Simulation summary

Within r2SCAN+rVV10 with HSE06 band edges, selenium-site bromine (Br$_{\mathrm{Se}}$) in α-germanium selenide (with the pure elements as reservoirs) (remark: not checked against measurements) is found to have a defect formation enthalpy with the Fermi energy at midgap of 0.38 eV and a favoured charge state with the Fermi energy at the middle of the band gap of 1 e.
Oxygen-site phosphorus (P$_{\mathrm{O}}$) in anatase (titanium dioxide) (with the pure elements as reservoirs) was studied in HSE06 (remark: an unsure finite-size correction; not checked against measurements), where its defect formation enthalpy with the Fermi energy at midgap equals -4.97 eV, its favoured charge state with the Fermi energy at the middle of the band gap equals 7 e and its defect formation energy at the valence band maximum (q = +7) equals -17.86 eV.
Selenium-site chlorine (Cl$_{\mathrm{Se}}$) in orthorhombic GeAsSe (space group Pnna) (with the pure elements as reservoirs) was studied in HSE06 (remark: not checked against measurements), where its defect formation enthalpy with the Fermi energy at midgap equals 0.23 eV, its favoured charge state with the Fermi energy at the middle of the band gap equals 1 e, its defect formation energy at the valence band maximum (q = +1) equals -0.92 eV, its defect formation energy at the valence band maximum (q = 0) equals 0.64 eV and its defect formation energy at the valence band maximum (q = -1) equals 2.21 eV.
Within HSE06, an interstitial carbon atom (C$_{\mathrm{i}}$) in aluminum nitride (with the pure elements as reservoirs) (remark: a lower state may be missing; not checked against measurements) is found to have a defect formation enthalpy with the Fermi energy at midgap of 6.76 eV, a favoured charge state with the Fermi energy at the middle of the band gap of 1 e, a defect formation energy at the valence band maximum (q = +4) of 0.44 eV, a defect formation energy at the valence band maximum (q = +2) of 1.87 eV, a defect formation energy at the valence band maximum (q = +1) of 3.96 eV and a defect formation energy at the valence band maximum (q = 0) of 6.81 eV.
Zirconium-site carbon (C$_{\mathrm{Zr}}$) in triclinic ordered Hf$_{0.5}$Zr$_{0.5}$O$_2$ (space group P$\bar{1}$) (an ordered alloy, with the pure elements as reservoirs) was studied in rev-vdW-DF2 with HSE06 band edges (remark: not checked against measurements), where its defect formation enthalpy with the Fermi energy at midgap equals 8.83 eV and its favoured charge state with the Fermi energy at the middle of the band gap equals 0.00 e.
Within HSE06, selenium-site silicon (Si$_{\mathrm{Se}}$) in cadmoselite (cadmium selenide) (with the pure elements as reservoirs) (remark: not checked against measurements) is found to have a defect formation enthalpy with the Fermi energy at midgap of 4.33 eV, a favoured charge state with the Fermi energy at the middle of the band gap of 2 e, a defect formation energy at the valence band maximum (q = +4) of 2.03 eV, a defect formation energy at the valence band maximum (q = +3) of 2.38 eV, a defect formation energy at the valence band maximum (q = +2) of 2.75 eV and a defect formation energy at the valence band maximum (q = 0) of 4.39 eV.
Within HSE06, fluorine-site chlorine (Cl$_{\mathrm{F}}$) in rutile magnesium fluoride (space group P4$_2$/mnm) (with the pure elements as reservoirs) (remark: not checked against measurements) is found to have a defect formation enthalpy with the Fermi energy at midgap of 3.96 eV, a favoured charge state with the Fermi energy at the middle of the band gap of 0.00 e, a defect formation energy at the valence band maximum (q = +2) of 1.45 eV, a defect formation energy at the valence band maximum (q = +1) of 2.51 eV and a defect formation energy at the valence band maximum (q = 0) of 3.96 eV.
Within rev-vdW-DF2 with HSE06 band edges, a tellurium substitutional (Te$_{\mathrm{C}}$) in cubic carbon (space group Fd$\bar{3}$m) (with the pure elements as reservoirs) (remark: not converged with the cell's size; an unsure finite-size correction; not checked against measurements) is found to have a defect formation enthalpy with the Fermi energy at midgap of 18.74 eV and a favoured charge state with the Fermi energy at the middle of the band gap of 2 e.
Mn on Ga's site in alpha-Ga2O3 (space group R-3c) (with the pure elements as reservoirs) was studied in rev-vdW-DF2 with HSE06 band edges (remark: not checked against measurements), where its defect formation enthalpy with the Fermi energy at midgap equals -0.29 eV and its favoured charge state with the Fermi energy at the middle of the band gap equals 1 e.
Sc on Ca's site in CaF2 (space group Fm-3m) (with the pure elements as reservoirs) was studied in HSE06 (remark: a hybrid suits this metal reservoir poorly; not checked against measurements), where its defect formation enthalpy with the Fermi energy at midgap equals -1.04 eV, its favoured charge state with the Fermi energy at the middle of the band gap equals 1 e, its defect formation energy at the valence band maximum (q = +1) equals -5.76 eV, its defect formation energy at the valence band maximum (q = 0) equals 1.83 eV and its defect formation energy at the valence band maximum (q = -2) equals 20.60 eV.
Silicon-site phosphorus (P$_{\mathrm{Si}}$) in FeSi-type ruthenium monosilicide (with the pure elements as reservoirs) was studied in rev-vdW-DF2 with HSE06 band edges (remark: an unsure finite-size correction; not checked against measurements), where its defect formation enthalpy with the Fermi energy at midgap equals 0.40 eV and its favoured charge state with the Fermi energy at the middle of the band gap equals 1 e.
Within r2SCAN with HSE06 band edges, Ge on Sn's site in rutile SnO2 (space group P42/mnm) (with the pure elements as reservoirs) (remark: not checked against measurements) is found to have a defect formation enthalpy with the Fermi energy at midgap of 0.69 eV and a favoured charge state with the Fermi energy at the middle of the band gap of 0.00 e.
B on O's site in ferroelectric LiNbO3 (space group R3c) (with the pure elements as reservoirs) was studied in r2SCAN with HSE06 band edges (remark: an unsure finite-size correction; not checked against measurements), where its defect formation enthalpy with the Fermi energy at midgap equals -0.62 eV and its favoured charge state with the Fermi energy at the middle of the band gap equals 5 e.
Within rev-vdW-DF2 with HSE06 band edges, gallium-site strontium (Sr$_{\mathrm{Ga}}$) in rhombohedral indium gallium zinc oxide (space group R3m) (with the pure elements as reservoirs) (remark: not converged with the cell's size; not checked against measurements) is found to have a defect formation enthalpy with the Fermi energy at midgap of 1.21 eV and a favoured charge state with the Fermi energy at the middle of the band gap of -1 e.
Within rev-vdW-DF2 with HSE06 band edges, Fe on Ga's site in CuAu-ordered GaAlAs2 (space group P-4m2) (an ordered alloy, with the pure elements as reservoirs) (remark: not checked against measurements) is found to have a defect formation enthalpy with the Fermi energy at midgap of 1.81 eV and a favoured charge state with the Fermi energy at the middle of the band gap of -1 e.
Arsenic-site nitrogen (N$_{\mathrm{As}}$) in cubic ordered In$_{0.75}$Al$_{0.25}$As (space group P$\bar{4}$3m) (an ordered alloy, with the pure elements as reservoirs) was studied in HSE06 (remark: not checked against measurements), where its defect formation enthalpy with the Fermi energy at midgap equals 1.41 eV, its favoured charge state with the Fermi energy at the middle of the band gap equals 0.00 e and its defect formation energy at the valence band maximum (q = 0) equals 1.41 eV.